{"formula": "clean monoclinic HfO2(-111) slab", "case": "surface Hf atom (bonded to 6 O, and to O of the adsorbate; 1.0 Å below the adsorbate-free surface's top heavy atom; one of 2 alike) beside intact adsorbed acetylacetone (enol), at a coverage of 0.76/nm²", "xc": "PBEsol ΔSCF on r²SCAN+rVV10 geometries", "remark": "its lab check passed, but had no case like this; its calibration, in a metal, may not carry over; at best metastable, as a reacted form is lower; less sure for a transition metal in a compound", "core-level Hf 4f7/2 binding energy (from the vacuum level of the adsorbate-free surface, calibrated to one measured line) [eV]": 21.28}
{"formula": "silylated SiO2 (α-cristobalite, (101) face) with 2.4 –OSi(CH₃)₃ and 2.4 residual OH per nm²", "case": "O atom (in C4H8O; bonded to C, and to Si of the surface) of reacted butanal (turned into C5H11O (with CH3 from the slab, on Si)), at a coverage of 0.61/nm²", "xc": "HSE06 ΔSCF on r²SCAN+rVV10 geometries", "remark": "not checked against measurements; one of several forms of this termination; other products may be lower", "core-level O 1s binding-energy shift (relative to O bonded to C in gaseous butanal) [eV]": -1.75}
{"formula": "gas-phase EI fragmentation SnF2Br2 + e⁻ → [SnFBr2]⁺ + F + 2e⁻", "xc": "B2GP-PLYP-D3(BJ)//ωB97X-D3(BJ)", "remark": "not checked against measurements", "thermochemical threshold energy at 0 K [eV]": 13.17}
{"formula": "gaseous Sb(nPr)3", "xc": "PBE0-D3(BJ)", "dipole moment [D]": 0.87, "HOMO energy [eV]": -6.18, "theoretical HOMO-LUMO gap [eV]": 5.97, "zero-point energy [kJ/mol]": 737.8, "standard entropy at 298 K [J/(mol K)]": 518, "harmonic wavenumber of the strongest infrared band [cm-1]": 3115}
{"formula": "h-boron nitride", "sg": "P6_3/mmc, #194", "case": "substitutional Rh on the B site", "xc": "DD-RSH-CAM", "lowest stable charge [e]": -3}
{"formula": "amorphous In-Ga-Zn-O (In:Ga:Zn = 1:3:6)", "case": "Ga atom (bonded to 4 O at 1.82 to 1.89 Å), quenched structure 1, no defects", "xc": "r²SCAN with semicore states", "remark": "such values missed their lab check; a learned potential made the glass; the sign means little, as η is near 1", "quadrupole coupling C_Q of ⁷¹Ga [MHz]": 24.6}
{"formula": "Mo(CO)6 on β-Si3N4(0001) (6.0 F/nm², 6.0 NH/nm²)", "case": "0.67 intact molecules per nm²", "xc": "RPBE-D3//r²SCAN+rVV10", "remark": "not checked against measurements", "adsorption energy (negative if bound) [eV]": -0.49}
{"formula": "Ir(CH3C(O)CHC(CH2)O) adsorbate on the IrAl(110) slab with a terminating layer of Al and Ir", "xc": "optB88-vdW//rev-vdW-DF2", "remark": "the same calculation in rev-vdW-DF2 missed its lab check", "formation energy (against Ir(s), CH4(g), H2O(g) and H2(g)) [eV]": 5.46}
{"formula": "amorphous In-Ga-Zn-O (In:Ga:Zn = 1:1:2)", "case": "O atom (bonded to 1 In, 1 Ga and 2 Zn at 1.91 to 2.36 Å), quenched structure 3, no defects", "xc": "LAK on r²SCAN geometries", "remark": "such values missed their lab check; a learned potential made the glass; the sign means little, as η is near 1", "quadrupole coupling C_Q of ¹⁷O [MHz]": 3.30}
{"formula": "bare Rh(111)", "case": "C atom (in C6H14NSi; bonded to H, N and 2 C; one of 2 alike) of reacted SiH3(NiPr2) (split into C6H14NSi (on Rh) and 3 × H (on Rh)), coverage 1.01 per nm²", "xc": "r²SCAN on r²SCAN+rVV10 geometries", "remark": "other products may be lower", "Bader charge of C (ground state) [e]": 0.41}
{"formula": "alpha-aluminum(III) oxide", "case": "N interstitial, q = +1, S = 1, approximate C1 symmetry", "xc": "PBEsol on HSE06 geometries", "remark": "a lower, rearranged state exists; the ground state is unsure", "net spin on all the Al atoms [electrons]": 0.08, "net spin on all the N atoms [electrons]": 1.05, "net spin on all the O atoms [electrons]": 0.87}
{"formula": "third transition state in the aqueous cleavage of the Ge-O bond of Ge(OH)3-OGe(OH)3 (a cluster model of GeO2) by acetic acid", "case": "3 further explicit waters, etchant at 1 mol/L, associative path; at this point: Ge-O breaks", "xc": "B3LYP-D4/C-PCM", "Ge-O distance (bond to the leaving group) [Å]": 2.470, "magnitude of the imaginary frequency [cm-1]": 59}